With DFT (r2SCAN), we obtain for an As-on-Ge substitution (9-fold site) in Ge4Ni4Sc3 in Immm (1 out of 12) a length of lattice vector a of 3.891 Å, a b-axis lattice constant of 6.567 Å, a c of 12.83 Å, an average bond length at the dopant site (9 nearest neighbors) of 2.710 Å and a relative change in volume per atom of -0.139 %.
Calculations on Pd2Si in Fm-3m with AM05 yield a DOS within ~0.4 eV of EF of 0.477 states/eV per atom.
Calculations on S2Si in C2 with hybrid DFT (HSE06) yield a theoretical largest energy gap near the Fermi level of 3.520 eV and a theoretical energy of the lowest unoccupied state relative to the highest occupied state of 3.520 eV.
Calculations on the (10-10) facet of Ag2Mg2Sn2Sr in R-3m (6.8 Å thick layer) with DFT (LDA) yield a workfunction of 3.65 eV.
Calculations on the (100) surface of Au2Cu8Si in C2/m (19.0 Å film) with hybrid DFT (HSE06) (remark: doubtful) yield a DOS within ~0.2 eV of EF of 0.243 states/eV per atom.
With r2SCAN+D4, we obtain for the (11-20) surface of BaBi2O6 in P-31m (8.4 Å film) a surface formation energy of 1.07 J m⁻².
Calculations on a (010) film of CaPb2Te3 (about 10 Å thick, with Sr for the outermost Ca) with WC yield an ionization potential (IP) of 4.32 eV.
With MACE-MPA-0 (machine-learned potential), we obtain for a Sr-on-Ti substitution in MoSi2-type PdTi2 in I4/mmm (1 out of 18) an energy of substitution of 3.15 eV.
Calculations on Mo3RuFe8 in P3m1 with DFT (PBEsol) yield a DOS within ~0.4 eV of EF of 1.183 states/eV per atom, a spin polarisation in the vicinity of the Fermi level of 9.35 % and a maximum local spin moment of 1.109 Bohr magnetons.
Calculations on a neutral C monovacancy in AlCNb3 in Cmcm (30-atom simulation cell) with DFT (r2SCAN) yield a DOS within ~0.4 eV of EF of 0.473 states/eV per atom.
Calculations on a Sn-on-In substitution (next to 2 P and 2 Sb) in Ga8In2P5Sb5 in Cm (1 out of 4) with hybrid DFT (HSE06) yield a theoretical energy of the lowest unoccupied state relative to the highest occupied state of 0.000 eV.
With DFT (r2SCAN), we obtain for an O-on-N substitution (site 1 of 5) in C3Hf7N5Zr in P3m1 (20% O doping) a length of lattice vector a of 3.183 Å, a c of 22.02 Å, an average bond length at the dopant site (6 nearest neighbors) of 2.376 Å and a relative change in volume per atom of 0.378 %.
Calculations on a S-on-B substitution in BN2Ti4 in Cmcm (1 out of 6) with HISS yield a DOS within ~0.4 eV of EF of 0.261 states/eV per atom.
With mBEEF, we obtain for the (100) facet of NbSi4Ti in C2/m (20.4 Å thick layer) (remark: doubtful: it includes the strain energy of another functional's geometry) a surface formation energy of 1.57 J m⁻².
Calculations on MnCo4Al5 in P4/mmm with DFT (r2SCAN) (remark: doubtful) yield a V/N of 11.7 Å³/atom.
Calculations on a Ti-on-Ca substitution in Au4CaMgY2 in R-3m (1 out of 4) with DFT (PBEsol) yield an energy of substitution of 0.90 eV.
With BEEF-vdW, we obtain for a neutral As vacancy (site 2 of 3) in Sr2Cu3NiAs4 in P-4m2 (30-atom cell, from the pure elements) (remark: doubtful: it includes the strain energy of another functional's geometry) a formation energy of 0.33 eV.
Calculations on a Zr-on-Ta substitution in Mo5Ta4 in I4/mmm (1 out of 12) with r2SCAN+SOC (remark: doubtful: it includes the strain energy of another functional's geometry) yield an energy of substitution of 0.70 eV.
With PET-MAD-S 1.6 (machine-learned potential), we obtain for AlF6NaTl2 in Fm-3m a lowest ω_opt(Γ) (< 0 if imaginary) of 58.51 cm-1.
With DFT (PBEsol), we obtain for the (111) surface of VCr in Fd-3m (16.6 Å film) a surface formation energy of 3.51 J m⁻².
With PET-OMat-S+D3(BJ) (machine-learned potential), we obtain for Nb2O11W2 in R-3m a G_VRH of 18.40 GPa, an isotropic Young's modulus in the Voigt–Reuss–Hill (VRH) scheme of 48.57 GPa, a second-order elastic constant C11 of 129.1 GPa, a second-order elastic constant C12 of 64.42 GPa, a second-order elastic constant C13 of 24.92 GPa and a second-order elastic constant C33 of 33.10 GPa.
Calculations on BaO8PbSrV2 in R3m with GAM (remark: doubtful: the cell and its end members may not have kept one structure) yield a ΔE_mix vs. R-3m Ba2SrV2O8 and R-3m SrPb2V2O8 of -3.251 meV/atom.
With DFT (PBEsol), we obtain for the (100) facet of Ni8Pt in I4/mmm (15.0 Å thick layer) a surface formation energy of 2.57 J m⁻².
With PET-OMAD-S (machine-learned potential), we obtain for IrRhTi4 in P4/mmm a V/N of 14.9 Å³/atom.